PBE+D3 gives rhombohedral Ag2BiPO6 in R3, #146 (remark: doubtful: it includes the strain energy of another functional's geometry) an energy of formation of -0.88 eV per atom.
DFT (PBE) gives trigonal Sb2AlP3 in P-3m1, #164 an energy of formation of 0.01 eV per atom.
DFT (PBEsol) gives rhombohedral ordered GeTe0.25Se0.75 in R3m, #160 an energy of formation of -0.20 eV per atom.
DFT (PBE) predicts that orthorhombic Sr2ZrTiO6 in Pmna, #53 has an energy of formation of -3.17 eV per atom.
PET-OMat-S (machine-learned potential) gives orthorhombic PbSnSSe in Pmm2, #25 an energy of formation of -0.48 eV per atom.
r2SCAN meta-GGA gives hexagonal LiNbNCl in P-6m2, #187 (remark: doubtful: it includes the strain energy of another functional's geometry) an energy of formation of -0.86 eV per atom.
DFT-LDA predicts that Hg3Zn2S3Se2 in R3m (remark: doubtful: it includes the strain energy of another functional's geometry) has an energy of formation of -0.50 eV per atom.
MACE-MPA-0 (machine-learned potential) predicts that trigonal MgHgZn2S4 in P3m1, #156 has an energy of formation of -0.77 eV per atom.
MACE-MPA-0 (machine-learned potential) gives trigonal ordered Mg0.5Zn0.5O in P3m1, #156 (P3m1 chemical order, 17% hetero-pairs) an energy of formation of -2.15 eV per atom.
PET-OMAD-S (machine-learned potential) predicts that trigonal ordered WS0.5Se1.5 in P-3m1, #164 (remark: doubtful: it includes the strain energy of another functional's geometry) has an energy of formation of -0.66 eV per atom.
PBE+D3(BJ) predicts that V2S3Se in P3m1 has an energy of formation of -0.90 eV per atom.
PET-OMat-S (machine-learned potential) predicts that hexagonal Tl3Al in P-6m2, #187 has an energy of formation of 0.14 eV per atom.
optB88-vdW predicts that cubic TiNbMo2 in Fm-3m, #225 has an energy of formation of -0.10 eV per atom.
DFT (PBE) predicts that orthorhombic Pb2ZrTiO6 (lead zirconate titanate 50/50) in Imm2, #44 (remark: doubtful: it includes the strain energy of another functional's geometry) has an energy of formation of -2.38 eV per atom.
PBE+U predicts that trigonal Ba3CoSi2O8 in P-3m1, #164 has an energy of formation of -3.08 eV per atom.
PET-OMat-S (machine-learned potential) predicts that orthorhombic W6Mo in Fmmm, #69 has an energy of formation of 0.00 eV per atom.